DFT results

r²SCANh+SOC run on lead disulfide (PbS2) (#14) finished: calculated band gap = 1.48 eV
HISS run on hexagonal strontium nickelate, +3% strain applied along the [1-100] axis finished: calculated band gap = 3.73 eV